Calculated properties

Compound; System; Theory; Remark; Maximum energy along the proposed path relative to the separately adsorbed products [eV]
the reaction Ru(CH3C(O)CHC(CH2)O)(acac)(CO)2* → Ru(acac)(CO)2* + CH3C(O)CHC(CH2)O* on Ru(0001) precovered with 15.7 Si per nm²; 1.59 nm² cell, acac: acetylacetonate; RPBE//rev-vdW-DF2; "the search may have missed a lower arrangement of the layer; the barrier may be far too high, as the top wasn't joined to the reactant; no saddle, as the path falls straight to the products; further bonds break past the saddle"; 3.27